Simulation summary

## cubic Ni4 Pd1 Ti1 [F4̄3m, No. 216]
r²SCAN+rVV10 results
near-Fermi-level density of states (DOS, window half-width ≈ 0.4 eV): 0.995 states/eV per atom

## triclinic Al1 As1 Ca2 Ge1 [P1̄, No. 2], neutral V_Ca center (8-fold site), 30-atom supercell
r²SCAN results
mean radial displacement of the defect's first coordination shell (positive outward): -0.068 Å
maximum change in position of a host atom: 0.469 Å